Calculated properties

Crystal	Space group	System	Functional	Remark	Result
AlRuSc$_2$	P4/mmm, #123	P = 1.5 GPa	r2SCAN	-	lattice constant a 3.288 Å; c-axis lattice parameter 6.528 Å; density 5.128 g/cc; average nearest-neighbor distance 2.802 Å; average of the 14 shortest interatomic distances from the Al site 3.077 Å
NbRu3Si2	P4/mmm	-	TPSS	-	N(E) within ~0.2 eV of E$_F$ 0.527 states/eV per atom
AlGaBAs$_3$	P3m1, #156	-	WC	without LO-TO splitting	highest Γ-point phonon frequency 625 cm-1
Sn2Si3C4Ge	P3m1	+1% uniaxial strain along [11-20], other dimensions held	PET-MAD-S 1.6 (machine-learned potential)	-	softest optical mode frequency at q = 0 (negative if unstable) 76.74 cm-1
La2Rh3Ge	R-3m	-3% biaxial strain in the (0001) plane	r2SCAN	-	strain perpendicular to the (0001) plane 2.582 %
HfCaSb$_2$	Cm, #8	-	HSE06	-	calculated band-gap energy 0.00 eV
CdSnAg$_2$Cl$_6$	R3, #146	-	r2SCAN	-	hole effective mass m$_h$* harmonically averaged over directions 1.502 m0
AlGa$_3$In$_3$As$_7$	R3m, #160	-	HISS	-	calculated band-gap energy 0.97 eV
BeMgGeSiAs$_4$	I$\bar{4}$, #82	-	r2SCAN	without LO-TO splitting	highest Γ-point phonon frequency 474 cm-1
InPd$_2$Pt	P4/mmm, #123	-	HSE06	-	N(E) within ~0.2 eV of E$_F$ 0.441 states/eV per atom; Fermi velocity averaged over the Fermi surface 6.166 10⁵ m/s
PbAl$_2$Br$_6$	R3, #146	keeping the Ga$_2$PbBr$_6$ lattice	rVV10	-	softest optical mode frequency at q = 0 (negative if unstable) 32.36 cm-1
LaSc2F3At6	Cm	-	HSE06+D3(BJ)	-	mean atomic volume 27.3 Å³ per atom
Au$_2$Ti$_3$Ta	Amm2, #38	-	PBEsol	-	heat of formation -0.28 eV per atom
BaHgSbH	P4/nmm	-	mBEEF	-	N(E) within ~0.2 eV of E$_F$ 0.208 states/eV per atom
GeZr2S3Se3	P3m1	+1.5% biaxial strain in the (10-10) plane, other dimensions held	HSE06	-	calculated direct band gap 1.369 eV
Al$_3$Co$_2$Fe$_4$Si$_3$	Imm2, #44	-	PBEsol	-	bulk elastic modulus 234 GPa
TlAs	P4/nmm, #129	-	rev-vdW-DF2	doubtful	N(E) within ~0.2 eV of E$_F$ 0.409 states/eV per atom
KInSe2	I-4m2	-	PBEsol	doubtful	relative permittivity ε$_r$ (electronic contribution, averaged over directions) 6.060; long-wavelength refractive index n$_∞$ averaged over polarisation directions 2.462
RbCs$_3$H$_4$Se$_4$	P1, #1	-	AM05	-	ΔE$_{mix}$ vs. P$\bar{1}$ CsHSe and P$\bar{1}$ RbHSe 2.859 meV atom⁻¹
Li2GeMoN4	I-4	-	HSE06	-	calculated direct band gap 2.924 eV
YRuIr	Imma	-	PBEsol+DMFT	-	calculated band-gap energy 0.00 eV
Mg$_2$Ge$_3$O$_8$	C2/m, #12	-	PBEsol	-	hole effective mass m$_h$* harmonically averaged over directions 2.641 m0; Hill shear modulus 55.91 GPa; isotropic Young's modulus in the Voigt–Reuss–Hill (VRH) scheme 149.1 GPa; VRH Poisson's ratio 0.333; longitudinal sound velocity v$_l$ (polycrystalline) 6.798 km/s; speed of sound (shear waves, polycrystal) 3.401 km/s
Mg$_3$HgTe$_3$Se	R3m, #160	-	MS0	doubtful	CBM effective mass 0.16 m0
BeTe	P42/mnm	+2% uniaxial strain along [110], other dimensions held	r2SCAN	-	elastic strain energy 2.433 meV atom⁻¹; σ (uniaxial, tension positive) 1.632 GPa
Mo$_3$Nb	P4$_2$/mmc, #131	-	r2SCAN	-	mean atomic volume 16.4 Å³ per atom
Nb$_2$Ca$_4$O$_9$	P6$_3$/m, #176	-	r2SCAN	-	mean atomic volume 13.9 Å³ per atom
Rb$_2$SeBr$_4$	I4/mmm, #139	+2% (110) biaxial strain, out-of-plane dimension fixed	PBEsol	-	ε(0) 7.2
MoZr$_3$N$_4$	Pmm2, #25	-	r2SCAN	-	electron-phonon interaction constant lambda 0.641; electronic mean free path ℓ at room temperature 2.965 nm
BiScS$_2$	C2/c, #15	ε = -2.4% along [010], all other strain components zero	r2SCAN	without LO-TO splitting	highest Γ-point phonon frequency 367 cm-1
Zn$_2$Pd$_2$Sc	P$\bar{3}$m1, #164	-	PET-OMAD-S (machine-learned potential)	doubtful: the cell is unstable against strain in DFT	bulk elastic modulus 108 GPa
GaAl$_2$Zn$_3$Ir$_6$	Immm, #71	sheared by +1.2% between the [001] and [010] axes	SevenNet-l3i5 (machine-learned potential)	-	softest optical mode frequency at q = 0 (negative if unstable) 78.56 cm-1
YCsSTe	R3m, #160	-	TM	-	hole effective mass m$_h$* harmonically averaged over directions 0.430 m0